Computed values

compound & symmetry & case & method & remark & result \\
\hline
CdIr$_{4}$Mo$_{11}$ & #141 & far pair & OFR2 & - & density of states within about 0.4 eV of the Fermi energy 1.067 states/eV per atom \\
Ca$_{4}$Cu & #114 & - & DFT-HSE06 & - & density of states within about 0.4 eV of the Fermi energy 0.766 states/eV per atom; arithmetic mean of the Voigt and Reuss shear moduli 6.37 GPa; Hill-averaged Young's modulus 17.35 GPa; elastic constant C$_{11}$ 46.00 GPa; elastic constant C$_{12}$ 10.17 GPa; elastic constant C$_{13}$ 10.22 GPa \\
Nb2RuB2 & P4/mnc & Ga substituting for B, 1 in 16 & DFT-r2SCAN & - & density of states within about 0.4 eV of the Fermi energy 0.526 states/eV per atom \\
Ru2Cl5I & Amm2 & neutral Ru vacancy, 32-atom cell & rVV10 & - & density of states within about 0.4 eV of the Fermi energy 0.864 states/eV per atom \\
Au$_{14}$CuMg & #123 & Ag$_\text{Au}$ center (site 4 of 5), 1 in 28 & DFT-PBEsol & - & density of states within about 0.4 eV of the Fermi energy 0.294 states/eV per atom \\
O3-type sodium titanium disulfide & - & Na$_\text{i}^{0}$ center, 28-atom cell & DFT-HSE06 & - & density of states within about 0.4 eV of the Fermi energy 0.293 states/eV per atom \\
AgAu$_{4}$ & #139 & V$_\text{Au}^{0}$ center (next to 12 Au), 25-atom cell & DFT-r2SCAN & - & density of states within about 0.4 eV of the Fermi energy 0.254 states/eV per atom \\
Si$_{4}$Sn$_{3}$ & #12 & - & DFT-r2SCAN & - & density of states within about 0.4 eV of the Fermi energy 0.038 states/eV per atom \\
BiGe$_{2}$HfO$_{8}$ & #119 & - & r²SCAN+D3(BJ) & - & density of states within about 0.4 eV of the Fermi energy 0.138 states/eV per atom \\
HfPtTe$_{8}$Zr$_{2}$ & #156 & V$_\text{Te}^{0}$ center (site 3 of 8), 36-atom cell & rVV10 & - & density of states within about 0.4 eV of the Fermi energy 0.440 states/eV per atom \\
Al$_{2}$Cu$_{3}$Ni$_{3}$ & #156 & - & DFT-r2SCAN & - & density of states within about 0.4 eV of the Fermi energy 0.923 states/eV per atom; highest spin magnetic moment among all atomic sites 0.000 Bohr magnetons \\
Pt4Au3 & R-3m & Pd substituting for Pt (site 1 of 2), 25% Pd & WC & - & density of states within about 0.4 eV of the Fermi energy 1.019 states/eV per atom \\
IrPt & #129 & Cu$_\text{Ir}$ center, 1 in 16 & DFT-HSE06 & doubtful: the average over energy may be far from the value at the Fermi level itself, and can even change the other way & density of states within about 0.4 eV of the Fermi energy 0.750 states/eV per atom \\
Ge4Si5C3 & P3m1 & neutral Si vacancy (site 4 of 5), 48-atom cell & MVS & - & density of states within about 0.4 eV of the Fermi energy 0.110 states/eV per atom \\
Zr4V2C3N3 & P3m1 & - & DFT-r2SCAN & doubtful & density of states within about 0.4 eV of the Fermi energy 0.406 states/eV per atom; spin polarisation in the vicinity of the Fermi level 16.74 %; highest spin magnetic moment among all atomic sites 1.586 Bohr magnetons \\
AlB2-type manganese diboride & - & Cd$_\text{Mn}$ center, 1 in 8 & DFT-HSE06 & - & density of states within about 0.4 eV of the Fermi energy 0.163 states/eV per atom; spin polarisation in the vicinity of the Fermi level -19.27 %; net μ$_{spin}$ per cell 4.307 Bohr magnetons; highest spin magnetic moment among all atomic sites 3.894 Bohr magnetons \\
Sn3Si4C3 & P1 & neutral C vacancy (site 3 of 3), 30-atom cell & DFT-r2SCAN & - & density of states within about 0.4 eV of the Fermi energy 0.181 states/eV per atom \\
RhRuTi$_{2}$ & #225 & V$_\text{Ru}^{0}$ center, 32-atom cell & DFT-PBEsol & - & density of states within about 0.4 eV of the Fermi energy 0.918 states/eV per atom \\
CoNi3Cu4 & P4mm & neutral Ni-on-Co antisite, 32-atom cell & DFT-PBEsol & - & density of states within about 0.4 eV of the Fermi energy 0.913 states/eV per atom; spin polarisation in the vicinity of the Fermi level -48.73 %; net μ$_{spin}$ per cell 10.47 Bohr magnetons; highest spin magnetic moment among all atomic sites 1.697 Bohr magnetons \\
AuS$_{2}$Sc$_{4}$Se & #10 & V$_\text{Au}^{0}$ center, 32-atom cell & DFT-PBEsol & - & density of states within about 0.4 eV of the Fermi energy 0.589 states/eV per atom \\
InPd$_{3}$Ti$_{2}$ & #164 & Au$_\text{Pd}$ center (next to 1 In, 6 Pd and 7 Ti), 1 in 18 & AM05 & - & density of states within about 0.4 eV of the Fermi energy 0.944 states/eV per atom \\
ordered Hf$_{0.6}$Ti$_{0.4}$Se$_{1.6}$Te$_{0.4}$ & #8 & - & r²SCAN+D3(BJ) & - & density of states within about 0.4 eV of the Fermi energy 0.261 states/eV per atom \\
CCrTi & #160 & - & DFT-PBEsol & - & density of states within about 0.4 eV of the Fermi energy 0.853 states/eV per atom \\
PtNi2Cu3Al6 & Fmm2 & Pb substituting for Al (next to 6 Al, 2 Cu, 4 Ni and 2 Pt), 1 in 12 & BLYP & - & density of states within about 0.4 eV of the Fermi energy 0.261 states/eV per atom \\